Simulation summary

1. monoclinic HfO2 in P21/c, S on O's site next to W on Hf's site, charge 0, spin 1, on the O site with 3 Hf at a mean 2.08 Å, about C1 symmetry, nucleus: W with 6 O at 2.07 to 2.18 Å and 1 S at 2.28 Å, part of the defect and with the most spin: HSE (remark: transition-metal guests' couplings missed their lab check; the orbital term is left out, and may be large; the isotropic part lacks core polarization; in a test radical the isotropic part was over 25% off the all-electron value) b(¹⁸³W) (hyperfine tensor with A∥ = a + 2b) 10.1 MHz
2. Ag in Fm-3m, Sb migration by the vacancy mechanism, on Ag's site, paired with a vacancy of Ag: PBEsol on r2SCAN geometries (remark: the same calculation in r2SCAN missed its lab check on differences between solutes) E_a for diffusion, equilibrium c_v 1.60 eV, diffusion activation energy at constant vacancy concentration 0.61 eV
3. In-Zn-O in the amorphous phase (In:Zn at. ratio 1:2), O atom (bonded to 4 In; 2.49 Å from the defect) at an O vacancy holding one H (charge +1; as H on metal; the missing O was bonded to 2 In and 2 Zn; nearest metals Zn at 1.9 Å, In at 2.1 Å, In at 2.2 Å, Zn at 2.7 Å and Zn at 3.4 Å): r²SCAN (remark: not checked against measurements; a learned potential made the glass; includes a lasting rearrangement of the glass; without the cell's charged background, about 0.2 eV higher per unit of positive charge; with the core hole its sign may differ) O 1s binding energy shift in the initial-state approximation, relative to the O mean in the pristine film 0.09 eV, initial-state contribution to the O 1s binding energy shift, referenced to the same atom with no defect present 0.18 eV
4. aqueous cleavage of the Si-O bond of Si(OH)3-OAs(OH)2 (a cluster model of arsenic-doped oxide) by HF2⁻ with NH4⁺, 3 further explicit waters, etchant at 1 mol/L, its parts already together, associative path: r2SCAN-D4/SMD//B3LYP-D4 (remark: this method missed its lab check; the change with temperature is unreliable) log10 of the reaction rate per bond in 1/s from the Eyring equation at 80 °C with the preassociated etchant complex at 1 M 6.5
5. gaseous MgClI, name: chloroiodomagnesium: binary-encounter-Bethe (BEB) theory on G0W0 levels//ωB97X-D3(BJ) (remark: not checked against measurements) electron energy at the ionization cross section maximum 56 eV
6. HNMe2 adsorbed on GaN(10-10), with one OH on each top Ga and one H on each top N, coverage 1.01 per nm², intact: ωB97M-V//r2SCAN+rVV10 (remark: not checked against measurements) E_slab+ads − E_slab − E_ads,free -0.63 eV
7. MgZnO2 (Pmc2₁) with 6.25% Al substitution for Zn (1.3×10²¹ cm⁻³), ordered alloy, periodic array of neutral dopants, at the undoped r2SCAN lattice, no spin-orbit coupling: HSE06 on r2SCAN geometries (remark: not checked against measurements) E_F − E_C (rigid-band approximation, undoped host at the same electron concentration) 1.103 eV, rigid-band density of states at the Fermi level of the undoped host at the same electron concentration 2.2e+21 per eV per cm³
8. decomposition of surface-bound SiH2I2 to surface-bound SiHI2 and H on Si-terminated PtSi(011) (b < a < c) bearing an F precoverage of 5.1 per nm², 1.58 nm² cell: RPBE//rev-vdW-DF2 E_TS − E(separately adsorbed products) 0.25 eV
9. CH2–N bond-breaking step CH2N* → CH2* + N* on Al-terminated D023-ZrAl3(110): r2SCAN+rVV10//rev-vdW-DF2 (remark: not checked against measurements) reaction energy E_rxn, non-interacting separate adsorbates -0.70 eV
10. bixbyite In2O3, gallium–carbon complex (Ga_In–C_O), charge +3, spin 1/2, on the In site with 6 O at a mean 2.19 Å, about C1 symmetry, nucleus: Ga with 3 O at 1.85 to 1.86 Å and 1 C at 1.91 Å, part of the defect, 3.31 Å from the atom with the most spin: PBEsol on HSE06 geometries (remark: probably depends on the cell's size) e²qQ/h for ⁶⁹Ga 37.2 MHz, Voronoi spin population of the atom 0.016 electrons
11. In-Ga-O in the amorphous phase (In:Ga at. ratio 2:1), Ga atom (bonded to 5 O at 1.85 to 2.24 Å), defect-free, quenched sample 5: LAK on r2SCAN geometries (remark: such values missed their lab check; a learned potential made the glass) ⁷¹Ga QCC (C_Q) 17.0 MHz
12. amorphous phase of In-Ga-Zn-O with 3:1:1 cation stoichiometry, O atom (bonded to 1 In and 2 Ga; to 2 In and 2 Ga without the defect; 2.99 Å from the defect) at an O vacancy holding two H (charge 0; as two H on metals; the missing O was bonded to 2 In and 1 Ga; nearest metals In at 1.8 Å, Ga at 2.0 Å, In at 2.9 Å, Zn at 3.1 Å and In at 3.3 Å): LAK on r2SCAN geometries (remark: such values missed their lab check; a learned potential made the glass; includes a lasting rearrangement of the glass) C_Q(¹⁷O) 5.02 MHz
13. Nb_4 on Si(111):CH3, one CH3 per outermost Si atom, lowest form found, unreacted with the surface: GGA-PBEsol (remark: the same calculation in r2SCAN+rVV10 missed its lab check; an atom lies within the surface; includes the cost of raising sunken adatoms to the surface; rests on an intact structure that is metastable against reacting with the surface) energy gain per atom on clustering of isolated adatoms (positive if clustering is favorable) -0.01 eV, binding energy of one atom to the rest of the adsorbed cluster, relative to an isolated adatom (positive if bound) 1.42 eV
14. bulk solid MgO in Fm-3m, etch reaction MgO(s) + 2 HCl(g) + 2 NMe3(g) → MgCl2(NMe3)2(g) + H2O(g): rev-vdW-DF2//r2SCAN+rVV10 (remark: only r2SCAN+rVV10 has a lab check's verdict) ΔE_rxn per atom removed (overall reaction) -1.12 eV
15. Rh(Me-amd)(CO)2 adsorbed on Rh(111) precovered with 6.4 CH3 per nm², 1.57 nm² cell, Me-amd: N,N'-dimethylacetamidinate: r2SCAN+rVV10//rev-vdW-DF2 (remark: the same calculation in rev-vdW-DF2 missed its lab check on clean surfaces; a ligand is bound by another atom than usual; the slab's lower magnetic state isn't used) shift in adsorption energy vs. the clean surface (positive if weaker) 1.25 eV
16. regular Zr–O bond near the m-ZrO2(001)/a-SiO2 interface, 0.3 Å into the monoclinic ZrO2 from interface 1, total charge 0, reaction: Zr-O + H2 → Zr-H + H-O: r²SCAN (remark: one path at one site in one model; not checked against measurements) forward activation energy 1.67 eV, back-reaction barrier, E_b,rev 0.52 eV, ΔE_rxn 1.14 eV
17. polar orthorhombic Hf0.5Zr0.5O2 (space group Pca2_1) with 3.12% of the cations replaced by Al and 1.56% of the anions replaced by H, stress-free, one quasi-random Zr16Hf15AlO63H cell, single domain, axis 1 the long one and 3 along the polarization as counted from fluorite: GGA-PBEsol (remark: not checked against measurements) piezoelectric tensor component e33 -1.58 C/m2, piezoelectric tensor component e31 -1.58 C/m2, piezoelectric tensor component e32 -1.60 C/m2, piezoelectric tensor component e15 -0.25 C/m2, piezoelectric tensor component e24 0.73 C/m2
18. Mo on Al's site near the interface of amorphous Al2O3 on monolayer MoS2, 2.0 Å into the amorphous Al2O3 from interface 1, at a site bonded to 4 O, Fermi level at the VBM of monolayer MoS2, against bcc Mo and fcc Al: HSE06+D3(BJ) (remark: one site in one model; not converged with the cell's size; a hybrid's energy for a metal is a doubtful reference; not checked against measurements) defect formation energy in charge state +1 2.30 eV
19. O interstitial close to the Ge(001)/HfO2 interface, 5.9 Å into the amorphous HfO2 from interface 1, the upper (001) face of Ge against HfO2, bonded to 3 Hf + 1 O at charge 0, bonded to 3 Hf at charge -2: HSE (remark: one site in one model; shallow levels aren't counted; includes a wider rearrangement of the stack; the defect moves or rebonds away from this site; its depth differs with its charge) equilibrium charge state for any Fermi level position in the Ge gap -2 e
20. monoclinic Ga2O3, indium–iron complex (In_Ga–Fe_Ga), charge 0, spin 5/2, on the Ga site with 6 O at a mean 2.00 Å and the Ga site with 6 O at a mean 2.00 Å, about C1 symmetry, nucleus: Ga with 4 O at 1.82 to 1.85 Å, 3.35 Å from the atom with the most spin: HSE e²qQ/h for ⁶⁹Ga 12.9 MHz, asymmetry parameter η 0.72, Voronoi spin population of the atom 0.007 electrons, s-projected spin magnetization within the atom's PAW sphere 0.002 electrons, site-projected net spin of p character (PAW sphere) 0.004 electrons, d-orbital spin population in the atom's PAW sphere 0.003 electrons
21. aqueous cleavage of the In-O bond of In(OH)2(H2O)-OZn(OH)(H2O)2 (a cluster model of an oxide of In, Ga, Zn or Sn, such as IGZO or ITO) by F⁻, 3 further explicit waters, etchant at 1 mol/L, a path on which the metal first binds the new group: PBE0-D3(BJ)/SMD//B3LYP-D4 (remark: this method missed its lab check; includes the metal's uptake of water; the metal may hold too few waters; forms with a further bridge, which can be much lower, were left out) G_rel of the 1st TS (forming In–F bond, 25 °C, zero at separated reactants) 31.3 kJ mol⁻¹, free energy of intermediate 1 (bond not yet cleaved, new ligand other than water bound to the metal) at 25 °C with respect to the separated reactants -3.1 kJ mol⁻¹, TS2 free energy vs. free reactants (2 H transfers, 25 °C) 20.8 kJ mol⁻¹, G_rel of intermediate 2 after coordination of a new non-water ligand to the metal and before bond cleavage (25 °C, reference: separated reactants) 19.8 kJ mol⁻¹, free energy of the third transition state (In-O bond breaking) with respect to the isolated reactants at 25 °C 24.8 kJ mol⁻¹
22. Si2N2O in Cmc21, nitrogen–boron complex (N_O–B_Si), in its lowest form at each charge: DD-r2SCAN (remark: the supercell may bias an open shell's anisotropy; not checked against measurements) strain derivative of the defect formation energy, dE_f/dε, for biaxial tension in the (001) plane, q = -1, E_F at the VBM 31 meV/%, strain coefficient of the formation energy for uniaxial stress along [100], tension positive, charge state q = -1, E_F = VBM -12 meV/%
23. O dangling bond (backed by three Hf) with added H near the interface of amorphous HfO2 on monolayer MoS2, 1.5 Å into the amorphous HfO2 from interface 2: HSE06+D3(BJ) (remark: one site in one model; a lower structure may be missing; not checked against measurements) passivation reaction energy (exothermic negative), exchanging atoms with H2 gas molecules, Fermi level at mid-gap of monolayer MoS2 -2.04 eV
24. HfN (hafnium nitride) in Fm-3m, hafnium-site indium: optB86b-vdW on r2SCAN geometries (remark: not checked against measurements) solution energy of In relative to bulk In and bulk Hf 5.32 eV